Computed values

Q: What does ωB97M-V//r2SCAN+rVV10 give for the reaction O-Ta(NtBu)(NEt2)2* + H2O → O-Ta(NtBu)(NEt2)(OH)* + HNEt2 (co-reactant's ligand exchange; following O-H* + Ta(NtBu)(NEt2)3 → O-Ta(NtBu)(NEt2)2* + HNEt2; the grafted Ta is bonded to two O of the surface) on hydroxylated m-HfO$_2$($\bar{1}$11) with 2.3 terminal and 2.3 bridging OH groups per nm² (1.31 nm² cell) (remark: not checked against measurements)?
A: The adsorption energy before reaction (negative if bound) is -1.26 eV, the reaction energy (from the separated reactants to the separated products) is -0.71 eV, the reaction energy (from the separated reactants to the separated products, at the best site found) is -0.90 eV, the reaction energy (from the separated reactants to the adsorbed products, before desorption) is -1.15 eV and the desorption energy of the gaseous product is 0.45 eV.

Task: estimate the PBEsol on r2SCAN geometries result for Bi on the Pt site in cubic PtAl$_2$ (Fm$\bar{3}$m) (remark: not checked against measurements).
Answer: solution energy (against bulk Bi and bulk Pt) 3.10 eV

Q: What does HSE06 ΔSCF on r2SCAN+rVV10 geometries give for a C atom (bonded to O and Co) of intact adsorbed CoCp(CO)2 on pristine AlN(10$\bar{1}$0) (coverage 1.08 per nm²) (remark: not checked against measurements; less sure, as electrons probably drifted into a level that the hole pulls down)?
A: The core-level C 1s binding-energy shift (relative to C bonded to O and Co in gaseous CoCp(CO)2) is -0.89 eV.

Q: What does optB88-vdW on rev-vdW-DF2 geometries give for an ordered monolayer of the alcohol C10H5F17O (R-OH → RO* + ½ H2, R = 1H,1H,2H,2H-perfluorodecyl) on adsorbate-free Cu(100) surface (3.16 molecules per nm², 1 per cell) (remark: not checked against measurements)?
A: The reaction energy per molecule (from the uncoated surface and the gas, negative if favourable) is -1.56 eV.

Q: What does r²SCAN give for a free-standing [100] NW (diameter 0.62 nm) of cubic TaC (Fm$\bar{3}$m) (12 atoms per repeat, as Ta6C6)?
A: The share of the bulk's bonds lost in the ideal cut (bonds of up to 2.68 Å) is 28 % and the share of undercoordinated atoms in the ideal cut is 100 %.

Q: What does RPBE on rescaled r2SCAN geometries give for a free-standing 0.64 nm thick (11-20) film of Al3Ir (P63/mmc) (3 atomic layers) (remark: this method missed its lab check on elements' work functions)?
A: The work function is 4.49 eV.

Q: What does ωB97M-V/SMD//B3LYP-D4 give for the aqueous cleavage of the Si-C bond of Si(OH)3-CF3 (a cluster model of a low-k film, as made or after a plasma) by F⁻ (3 further explicit waters, etchant at 1 mol/L, associative path) (remark: this method missed its lab check; the change with temperature is unreliable)?
A: The Gibbs energy barrier at 80 °C (largest rise from the reactants or any minimum reached first) is 68.1 kJ/mol and the log10 of the Eyring rate per bond in s⁻¹ (80 °C, 1 mol/L of etchant) is 2.8.

Task: estimate the PBE0-D3(BJ)//ωB97X-D3(BJ) result for the gas-phase addition MoO$_2$(C5H7O2)2 + HCHO → Mo(HCOO)(C5H7O2)2(OH) (acac: acetylacetonate) (remark: not checked against measurements).
Answer: reaction enthalpy at 298 K -116.7 kJ/mol

Task: estimate the RPBE on r2SCAN geometries result for vacancy-mediated migration of Ir in cubic Al (Fm$\bar{3}$m) (on Al's site, paired with a vacancy of Al) (remark: the same calculation in r2SCAN missed its lab check on differences between solutes).
Answer: activation energy of diffusion with equilibrium vacancies 1.95 eV and activation energy of diffusion at a fixed vacancy concentration 1.41 eV

Task: estimate the LAK with a full core hole on r2SCAN geometries result for an O atom (neighbours Ga at 1.79 Å (which has 4 O), In at 2.06 Å (6 O)) in amorphous mixed oxide of indium, gallium and zinc in the atomic proportions 2:3:1 (defect-free, quenched sample 2, 1 eV broadening, energy scale calibrated to ZnO's measured peak) (remark: not checked against measurements; a learned potential made the glass).
Answer: peak cross-section of the O K-edge absorption (1st of 3 peaks) 1.00 Mb, peak cross-section of the O K-edge absorption (2nd of 3 peaks) 0.73 Mb and peak cross-section of the O K-edge absorption (3rd of 3 peaks) 0.29 Mb

Task: estimate the r²SCAN result for lanthanum-doped ZrO$_2$, antipolar orthorhombic phase (Pbca), 6.25% of cation sites doped, 1.56% of oxygen sites vacant as compensation (clamped to the polar phase's (001) plane at -2% biaxial strain, in its own lowest orientation, one quasi-random Zr30La2O63 cell) (remark: not checked against measurements).
Answer: energy relative to the polar Pca21 film -29.0 meV per formula unit

Q: What does LAK on r2SCAN geometries give for SiGe (F-43m) with Tl on 1.56% of the Si sites (3.7×10²⁰ cm⁻³) (ordered alloy, periodic array of neutral dopants, at the undoped r2SCAN lattice, no spin-orbit coupling) (remark: the same calculation in HSE06 missed its lab check; the mass is rough, as the band is strongly mixed)?
A: The optical effective mass of the holes is 0.366 m_e and the unscreened plasma energy is 1.18 eV.

Task: estimate the PBEsol on rescaled r2SCAN geometries result for an isolated 1.18 nm thick (111) slab of cubic Mo (Im$\bar{3}$m) (13 atomic layers, with 5.8 N atoms/nm² adsorbed in an ordered layer on the top face, 300 K, current along [1-21]) (remark: not checked against measurements).
Answer: ballistic conductance per width 7.15 G₀/nm, ballistic conductance per cross-sectional area 0.472 ×10¹⁵ S/m², ratio to the bulk's ballistic conductance per area 0.369, ratio to the bulk's conductivity (at the same constant relaxation time) 0.119 and ratio to the clean film's ballistic conductance (along the same crystal direction) 0.931

Q: What does DD-r2SCAN give for a defect pair of a single vacancy and an interstitial O atom in diamond-cubic Ge (net spin 1 μB at charge -1 and 0 μB at charge -2) (remark: such values missed their lab check)?
A: The emission width at 0 K (hole capture at charge -2) is 0.09 eV.

Task: estimate the BEEF-vdW on rev-vdW-DF2 geometries result for an ordered monolayer of the carboxylic acid C13H10O2 (R-COOH → RCOO* + ½ H2, R = biphenyl-4-yl) on bare Ni(111) (3.85 molecules per nm², 2 per cell) (remark: not checked against measurements; uncertain by about 0.2 μB).
Answer: change in the ferromagnetic slab's spin moment on coating 0.1 μB per molecule

Q: What does r2SCAN+rVV10 give for the reaction O-InMe2* + H2O2 → O-InMe(OMe)* + H2O (oxidant's insertion; following O-H* + InMe3 → O-InMe2* + CH4; the grafted In is bonded to one O and one OH of the surface) on α-cristobalite SiO$_2$(101) with a single-silanol surface concentration of 4.9 × 10¹⁴ cm⁻² (1.63 nm² cell) (remark: not checked against measurements; a higher saddle may lie on the way; other bonds change too)?
A: The activation barrier (from the adsorbed state) is 1.01 eV, the transition-state energy (relative to the separated reactants) is 0.07 eV and the reverse barrier (from an intermediate) is 4.47 eV.

Q: What does RPBE//r2SCAN+rVV10 give for initially bare InP(110), after adsorbing 10.9 I per nm² (1.47 nm² cell) (remark: a rebuilt layer, which a real surface needn't reach; r2SCAN+rVV10 missed its lab check on level shifts)?
A: The shift of the vacuum level from the unmodified surface (against the potential deep in the slab) is 1.15 eV.

Q: What does DD-RSH-CAM give for Nb on the Mg site in cubic MgZn$_7$Se$_8$ (F$\bar{4}$3m) (an ordered alloy)?
A: The zero phonon line (electron capture at charge +2) is 2.46 eV, the relaxation energy (electron capture at charge +2) is 0.36 eV, the mean phonon energy (electron capture at charge +2) is 27 meV, the lower bound on the Huang Rhys factor (electron capture at charge +2) is 13.4, the classical barrier to nonradiative capture (electron capture at charge +2) is 3.04 eV and the emission peak if radiative (electron capture at charge +2) is 2.10 eV.

Q: What does PBEsol give for the RuO$_2$(110)-supported Sb_2 cluster (bare support) (unreacted with the surface) (remark: the same calculation in r2SCAN+rVV10 missed its lab check; the slab's magnetism may be an artefact)?
A: The energy of the heaped or upright form less the flat-lying form is 2.24 eV.

Task: estimate the r2SCAN+rVV10 result for the reaction Si-O + HBr → Si-Br + H-O of one molecule with one Si-O bond in Si$_{36}$F$_8$O$_{68}$ model of FSG (SiOF) containing 7 atom % F (at one 1.62 Å bond picked as typical, with the attacked Si bonded to 4 O, and the leaving O to 2 Si at an angle of 150° to the bond, in the product) (remark: the glass is a bond-switching model).
Answer: Bader charge of the attacked Si 3.15 e, Bader charge of the leaving O -1.47 e, Bader charge of the molecule's Br -0.68 e and Bader charge of the transferred H 0.66 e

Task: estimate the r²SCAN result for an O vacancy with added F near the interface of Al2O3 on GaN(0001) (1.1 Å into the amorphous Al2O3 from interface 1, the Ga face, (0001), of GaN against Al2O3) (remark: one site in one model; includes a wider rearrangement of the stack; a lower structure may be missing; not checked against measurements).
Answer: binding energy (positive if bound) relative to interstitial F 5.2 Å into the amorphous Al2O3 (Fermi level at the VBM of GaN) 1.77 eV and binding energy (positive if bound) relative to interstitial F 5.2 Å into the amorphous Al2O3 (Fermi level at mid-gap of GaN) 1.77 eV

Q: What does HSE06 give for N on O's site in hexagonal La2O3 (P-3m1) (net spin 0 μB at charge +7 and 1 μB at charge +6, in a metastable form at charge +6) (remark: it has rearranged away from the named sites; one charge is never the lowest (negative U); an unsure charge correction; the host also self-traps holes; such values missed their lab check)?
A: The emission width at 0 K (hole capture at charge +6) is 0.41 eV.

Q: What does r²SCAN give for S-doped SnO$_2$ (P42/mnm, 1.04% of O sites substituted, 5.7×10²⁰ cm⁻³) (periodic array of neutral dopants, at the undoped r2SCAN lattice, site symmetry m) (remark: not checked against measurements; another form is close in energy, and other methods may prefer it)?
A: The lattice strain along c if the cell were freed is 0.175 %, the lattice strain perpendicular to c if the cell were freed is 0.286 %, the linear lattice strain per dopant density is 4.34 Å³ and the calculated change in the band gap from the dopants' lattice strain alone is -0.084 eV.

Q: What does DD-r2SCAN give for Sn on C's site next to interstitial C in C (Fd-3m) (in its lowest form at each charge) (remark: depends on the cell's size)?
A: The lowest principal value of the elastic dipole (positive if it expands the crystal) (charge -1, Fermi level at the valence band top) is 54.5 eV, the middle principal value of the elastic dipole (positive if it expands the crystal) (charge -1, Fermi level at the valence band top) is 67.0 eV and the highest principal value of the elastic dipole (positive if it expands the crystal) (charge -1, Fermi level at the valence band top) is 118.0 eV.